First-principles data

Ga$_3$PAsSb(11$\bar{2}$0) surface in No. 156, film thickness 6.2 Å | WC | ionisation energy: 5.04 eV
Co$_2$P in No. 62 | PBE (remark: doubtful) | density of states within about 0.4 eV of the Fermi energy: 0.926 states/eV per atom
Ni$_2$YGe$_2$(1 0 0) surface in No. 139, film thickness 8.1 Å | PBE | vacuum work function: 4.22 eV
LiH in Fm-3m, (110) surface, 5.7 Å film | r2SCAN | CBM depth below vacuum: 0.82 eV